- MnAgZn2 (P4/mmm, No. 123): DFT (r2SCAN) imaginary part of the dielectric constant due to interband transitions at 3 eV 8.7, imaginary part of the dielectric constant due to interband transitions at 5 eV 6.0
- YScZn (I4mm, No. 107): DFT (r2SCAN) imaginary part of the dielectric constant due to interband transitions at 0.5 eV 46, imaginary part of the dielectric constant due to interband transitions at 0.75 eV 41, imaginary part of the dielectric constant due to interband transitions at 1 eV 39, imaginary part of the dielectric constant due to interband transitions at 1.25 eV 29, imaginary part of the dielectric constant due to interband transitions at 1.5 eV 19, imaginary part of the dielectric constant due to interband transitions at 2 eV 16